First-principles data

phonons alone in r²SCAN, at 300 K gives tetragonal Be$_2$NiCo (I4/mmm) a r2SCAN electron mean free path at 300 K, including any spin-orbit correction of 23.8 nm and an electron-phonon resistivity ρ$_e$-ph at T = 300 K of 3.72 μΩ-cm.